First-principles data

Crystal & Functional & Remark & Rate per path of exchange with a surface atom (25 °C) [s⁻¹] & Rate per path of exchange with a surface atom (100 °C) [s⁻¹] & Rate per path of exchange with a surface atom (250 °C) [s⁻¹] & Rate per path of exchange with a surface atom (400 °C) [s⁻¹] \\
\hline
a single W adatom on Cu(100) with Sn in a quarter of its top layer & transition-state theory on RPBE with r²SCAN+rVV10's prefactor & not checked against measurements; the adatom is metastable, as it's lower once it enters or rearranges the surface; the added element's arrangement is assumed; the prefactor is assumed, and may be tenfold off; only a scale, as the barrier is under 3 kT & 1.3e+12 & 1.4e+12 & 1.4e+12 & 1.5e+12 \\
Rh_1 on W(211) & transition-state theory on r²SCAN+rVV10 with PBEsol's prefactor & this method missed its lab check on barriers; the program warned about an electronic state; the slab's magnetism may be an artefact; the prefactor is assumed, and may be tenfold off & 7.6e-23 & 6.3e-16 & 4.8e-08 & 0.0011 \\